With DFT-PBEsol, we obtain for As substituting for Nb in Nb3Se4 in P63/m (1 in 12) an electronic DOS in a window of about ±0.4 eV centered on the Fermi energy of 0.430 states/eV per atom.
With DFT-r2SCAN, we obtain for a (11-20) slab of rhombohedral Sn2Pb3Se5 in #166 (6.4-Å-thick slab) an electron affinity χ of 4.2 eV.
With r²SCAN+rVV10, we obtain for monoclinic Ga4TeSeS2 in #8 a median of the optical transition energies of 5.126 eV.
With DFT-PBEsol, we obtain for a (10-10) slab of rhombohedral Pd3Mo in #166 (7.9-Å-thick slab) a work function φ of 4.8 eV.